Simulation summary

r²SCAN predicts that O dopant on the Si lattice site at the Shockley partial with 90° between its line and Burgers vector in silicon (Fd-3m) (Burgers vector 1/6⟨112⟩, line along ⟨110⟩, glide plane (111), core structure: glide set, with the single-period reconstruction, one defect per 15.4 Å of line) (remark: this method missed its lab check) has a binding energy to the dislocation (positive if they attract, charge 0) of 2.55 eV. ωB97X-D3(BJ) gives the gas-phase conversion of MoCl4 to Mo(CH3S)Cl3 via protonolysis by CH3SH with release of HCl an activation entropy at 298 K and 1 bar (from separated reactants, triplet path) of -154.7 J/(mol K) and a zero-point contribution to the activation enthalpy (from separated reactants, triplet path) of -5.3 kJ/mol. PBEsol on r2SCAN+rVV10 geometries gives yttrium substituting for zinc at the 180-degree domain wall on (21-30) in wurtzite ZnO (IDB* model, kink interval 2½ cells, step mechanism: kink motion, charge: +1, wall area per defect: 89 Å²) (remark: not checked against measurements) a barrier for the same area of wall without the defect of 0.482 eV. r2SCAN-D4/SMD//B3LYP-D4 gives the Si–Ge oxidation reaction between HO2⁻ and the Si(GeH3)(OH)2–GeH3 molecular cluster model of SiGe in aqueous solution (microsolvated by 4 additional H2O, c(etchant) = 1 mol/L, oxidation in multiple steps) (remark: this method missed its lab check; ωB97M-V's barriers for Ge and SiGe are far above those from measured etch rates) a Gibbs energy barrier at 25 °C (largest rise from the reactants or any minimum reached first) of 39.2 kJ/mol and a log10 of the Eyring rate per bond in s⁻¹ (25 °C, 1 mol/L of etchant) of 5.9.